Simulation summary

| Crystal | Space group | Method | Remark | top zone-centre optical mode [cm-1] |
|---|---|---|---|---|
| AuLiF6 | #148 | DFT (r2SCAN) | without LO-TO splitting | 627 |